Compound  Space group  Case  experimental value  Functional  Result
MoSrC  Cmm2, #35  -  -  r²SCAN  mass per unit volume 4.28 g cm⁻³; energy relative to the most stable decomposition products 116 meV per atom; atomization energy per atom 5.01 eV atom⁻¹; density of states at the Fermi energy 0.27 per eV per atom
TiSrC  Pmmn, #59  -  -  r²SCAN  mass per unit volume 3.50 g cm⁻³; energy relative to the most stable decomposition products 276 meV per atom; atomization energy per atom 5.08 eV atom⁻¹; density of states at the Fermi energy 0.45 per eV per atom
ZrNi2ZnO5  Cmcm, #63  -  -  r2SCAN+U  mass per unit volume 6.53 g cm⁻³; energy relative to the most stable decomposition products 108 meV per atom
La3Rh3Sb4  I-43d  -  -  r²SCAN  mass per unit volume 8.15 g cm⁻³; energy relative to the most stable decomposition products 101 meV per atom; atomization energy per atom 4.84 eV atom⁻¹; density of states at the Fermi energy 0.69 per eV per atom
Ni2FeAlV2O8  C2/m  -  -  r2SCAN+U  mass per unit volume 4.97 g cm⁻³
Ru4Nb13O44  I-4  -  -  r²SCAN  mass per unit volume 4.68 g cm⁻³; energy relative to the most stable decomposition products 56 meV per atom; atomization energy per atom 6.17 eV atom⁻¹; density of states at the Fermi energy 0.20 per eV per atom
Bi4Sn2AuNi  P3m1, #156  no spin  -  r2SCAN+rVV10  mass per unit volume 10.12 g cm⁻³; atomization energy per atom 3.29 eV atom⁻¹; density of states at the Fermi energy 0.35 per eV per atom
BiSnCl5  P-1  -  -  r2SCAN+rVV10  mass per unit volume 4.66 g cm⁻³; energy relative to the most stable decomposition products 3 meV per atom; atomization energy per atom 3.02 eV atom⁻¹
ZrAl2NiN4  R3m, #160  -  -  r²SCAN  mass per unit volume 5.01 g cm⁻³; energy relative to the most stable decomposition products 145 meV per atom; atomization energy per atom 5.78 eV atom⁻¹
Y2Th2Cr8Al5GeC6  Amm2  -  -  r²SCAN  mass per unit volume 6.45 g cm⁻³; energy relative to the most stable decomposition products 32 meV per atom; atomization energy per atom 5.13 eV atom⁻¹; density of states at the Fermi energy 0.27 per eV per atom
Bi3In4Sb  P4mm, #99  -  -  r2SCAN+rVV10  mass per unit volume 8.32 g cm⁻³; energy relative to the most stable decomposition products 55 meV per atom; atomization energy per atom 2.65 eV atom⁻¹; density of states at the Fermi energy 0.25 per eV per atom
CoHf2O5  P63/mmc  -  -  r2SCAN+U  mass per unit volume 9.13 g cm⁻³; energy relative to the most stable decomposition products 173 meV per atom
ScVO5P  C2/c, #15  -  -  r2SCAN+U  mass per unit volume 3.60 g cm⁻³; energy relative to the most stable decomposition products 35 meV per atom
Si3BN5  R-3, #148  -  -  r²SCAN  mass per unit volume 3.03 g cm⁻³; energy relative to the most stable decomposition products 39 meV per atom; atomization energy per atom 6.17 eV atom⁻¹
ZrSn2O6  P42/mnm  -  -  r2SCAN+rVV10  mass per unit volume 6.37 g cm⁻³; energy relative to the most stable decomposition products 51 meV per atom; atomization energy per atom 5.85 eV atom⁻¹
TiW2O7  Imm2  -  -  r2SCAN+U+rVV10  mass per unit volume 6.86 g cm⁻³; energy relative to the most stable decomposition products 69 meV per atom; density of states at the Fermi energy 0.12 per eV per atom
Fe3CoAl6  P4/mmm  -  -  r²SCAN  mass per unit volume 5.25 g cm⁻³; energy relative to the most stable decomposition products 50 meV per atom; atomization energy per atom 4.29 eV atom⁻¹; density of states at the Fermi energy 0.30 per eV per atom
SrCaAgF5  Cmcm  -  -  r²SCAN  mass per unit volume 4.71 g cm⁻³; energy relative to the most stable decomposition products 20 meV per atom; atomization energy per atom 4.84 eV atom⁻¹
TaSnGaS5  P1, #1  -  -  r2SCAN+rVV10  mass per unit volume 4.87 g cm⁻³; energy relative to the most stable decomposition products 46 meV per atom; atomization energy per atom 4.61 eV atom⁻¹; density of states at the Fermi energy 0.18 per eV per atom
bcc Cr  -  -  density 7.2 g/cm³ (bcc), cohesive energy 4.03 eV per atom (heat of sublimation)  r²SCAN  mass per unit volume 6.65 g cm⁻³; atomization energy per atom 3.49 eV atom⁻¹; density of states at the Fermi energy 0.103 per eV per atom
CoBi2O5  P2_1, #4  -  -  r2SCAN+U+rVV10  mass per unit volume 8.96 g cm⁻³; energy relative to the most stable decomposition products 23 meV per atom
GeS2  F222  -  GeS2 (orthorhombic, Fdd2): density 2.94 g/cm³ (287 K); GeS2 (phase not stated): cohesive energy 3.63 eV per atom (heats of formation)  r²SCAN  mass per unit volume 1.49 g cm⁻³; energy relative to the most stable decomposition products 49 meV per atom; atomization energy per atom 3.62 eV atom⁻¹
Zn2SnSiN4  P21  -  -  r2SCAN+rVV10  mass per unit volume 5.93 g cm⁻³; energy relative to the most stable decomposition products 35 meV per atom; atomization energy per atom 4.41 eV atom⁻¹
AlFe3Nb2  P6_3/mmc, #194  -  -  r²SCAN  mass per unit volume 7.58 g cm⁻³; energy relative to the most stable decomposition products -28 meV per atom; atomization energy per atom 5.28 eV atom⁻¹; density of states at the Fermi energy 0.86 per eV per atom